Computed values

PBE+rVV10L run on Cd₂ZnTe₃ (I4̄m2, no. 119) finished: computed VBM–CBM gap = 0.64 eV
GGA-PBEsol run on HgPb₃STe₃ (Pmm2, no. 25) (remark: without LO-TO splitting) finished: ω_max(Γ) = 220 1/cm
GGA-PBE run on K₂TaSbO₆ (R3̄, no. 148), on the lattice of Ag2TaSbO6 finished: lowest zone-center optical phonon frequency (negative if imaginary) = 121.8 1/cm, average electronic part of the relative permittivity = 4.413, zero-frequency electronic refractive index (directional average) = 2.101, extraordinary minus ordinary refractive index = 0.015
PET-OMat-S (machine-learned potential) run on Li₂ZrMoO₆ (R3, no. 146) finished: bulk modulus K = 103 GPa
LDA run on AlNb (P4/mmm, no. 123) finished: computed VBM–CBM gap = 0.00 eV
r²SCAN run on ZnN4H8Br2 (C2/m) finished: CBM effective mass = 0.59 mₑ
r²SCAN run on MnSe (P63/mmc), -0.5% uniaxial strain along [0001] (remark: without LO-TO splitting) finished: ω_max(Γ) = 219 1/cm
PET-OMAD-S (machine-learned potential) run on Ag₂CoAl (P4/mmm, no. 123), at 2 GPa finished: lowest zone-center optical phonon frequency (negative if imaginary) = 103.4 1/cm
MS2 run on lanthanum tantalate (P2₁/c, no. 14) (remark: doubtful) finished: CBM effective mass = 0.64 mₑ
PET-OMAD-S (machine-learned potential) run on TlBPAs (R3m, no. 160), -1% biaxial strain in the (11-20) plane finished: energy relative to the unstrained structure = 1.805 meV atom⁻¹, avg. in-plane stress (+ = tension) = -1.486 GPa
PBE+D3(BJ) run on Ga₄SeS₃ (P3m1, no. 156), +0.8% biaxial strain in the (0001) plane finished: strain perpendicular to the (0001) plane = -0.446 %
RPBE run on Cu₃InAlO₆ (R3m, no. 160) finished: computed VBM–CBM gap = 0.00 eV
GGA-PBEsol run on Hf2ZrTiO8 (P2) finished: CBM effective mass = 0.82 mₑ
GGA-PBE run on Ru₂PtNi (C2/m, no. 12) finished: avg. NN distance at the Ru site (12 neighbors) = 2.679 angstrom
GGA-PBEsol run on FeSi-type cobalt monosilicide finished: average volume per atom = 10.5 Å^3/atom
rigid-ion Morse (force field) run on Sn2GeSiO8 (Pmmm), +1% biaxial strain in the (100) plane finished: energy relative to the unstrained structure = 2.833 meV atom⁻¹, avg. in-plane stress (+ = tension) = 4.259 GPa